Within ωB97M-V/C-PCM//B3LYP-D4, the hydrolytic cleavage of the Si-C bond in aqueous Si(OH)₃-CH₃ (a cluster representing a low-k OSG dielectric) (direct reaction in pure water with 4 more waters included explicitly, no intermediate adduct) (remark: this method missed its lab check; the change with temperature is unreliable) is found to have a log10 of the pseudo-first-order Eyring rate constant per bond in s⁻¹ at 80 °C in pure water of -20.3 and a log10 of the pseudo-first-order Eyring rate constant per bond in s⁻¹ at 160 °C in pure water of -16.1.
The reaction N2H4 → NHNH2* + H* (dissociative adsorption) on bare GaN(10-10) (0.99 nm² cell) was studied in r2SCAN+rVV10 (remark: not checked against measurements), where its E_ads of the unreacted molecule (negative = bound) equals -2.14 eV, its reaction energy with the separated reactants as the zero of energy, to the product equals -2.62 eV and its reaction energy for the lowest-energy site found, from separated reactants to product equals -3.12 eV.
An O atom (bonded to 2 In and 2 Ga; 2.92 Å from the defect) at interstitial H (charge -1; as H on metal; nearest metals Ga at 1.6 Å, In at 2.5 Å, Ga at 2.7 Å, Ga at 2.8 Å and In at 3.5 Å) in amorphous InGaO_x (In/Ga = 1/2) was studied in r²SCAN (remark: such values missed their lab check; a learned potential made the glass; usually not the lowest form at this charge; includes a lasting rearrangement of the glass), where its ¹⁷O quadrupolar coupling constant C_Q equals 3.84 MHz and its asymmetry ηQ of the quadrupole coupling tensor equals 0.38.
The etch step Cl2(g) → Cl (on a further Si and its neighbour Si) + Cl (on the site's own Si), with the surface's Si-Si parted (the first reaction of Cl2 near the Si-Si chain bond of (*Si)(*SiF)2SiF) on Si(110):F (1 F per top Si) (lateral cell size: 1.25 nm²) was studied in HSE06-D3(BJ)//r2SCAN+rVV10 (remark: r2SCAN+rVV10 missed its lab check on barriers; a higher saddle may lie on the way; another bond may react more easily), where its reaction barrier measured from the adsorbed initial state equals 1.03 eV, its transition-state energy minus the sum of the isolated reactant energies equals 0.80 eV, its reverse barrier equals 1.67 eV and its overall energy barrier (largest rise from any state to a later one) equals 1.03 eV.